crystal  case  theory  remark  result
a free-standing (011) film of 8 cation layers cut from polar orthorhombic (Pca21) ZrO2  polar axis c, at +3% biaxial strain, with 1 × (OH⁻ added on the positive face and H⁺ added on the negative face) per 40 Å² cell  r²SCAN on r²SCAN+rVV10 geometries  not checked against measurements; sensitive to the arrangement of H  vacuum level offset ΔE_vac (positive polar face minus negative polar face) 1.70 eV
free-standing (100) slab of polar orthorhombic (Pca21) Hf0.5Zr0.5O2 with 6 cation layers  polar c axis, alternating Hf/Zr planes, 2 × (O → NH) per 26 Å² surface cell on each side  r²SCAN+rVV10  not checked against measurements; sensitive to the arrangement of H  vacuum level offset ΔE_vac (positive polar face minus negative polar face) -0.17 eV; ionisation energy change ΔIE from the bare film (bulk band-edge reference, two-face average) -1.98 eV
freestanding ZnO thin film with (0001) orientation and 6 cation layers derived from the wurtzite structure (P63mc)  2×2 in-plane supercell, A = 36 Å², 2 NH2⁻ added to the positive termination and an equal number of H⁺ to the negative one  PBEsol on r²SCAN+rVV10 geometries  not checked against measurements; sensitive to the arrangement of H  vacuum level offset ΔE_vac (positive polar face minus negative polar face) -0.20 eV
free-standing (111) slab of polar orthorhombic (Pca21) HfO2 with 5 cation layers  P ∥ c, 6 H2O(ads) per face, 45 Å² cell  LDA on r²SCAN+rVV10 geometries  not checked against measurements; some molecules are loosely bound and turn easily; sensitive to the arrangement of H  vacuum level offset ΔE_vac (positive polar face minus negative polar face) -2.81 eV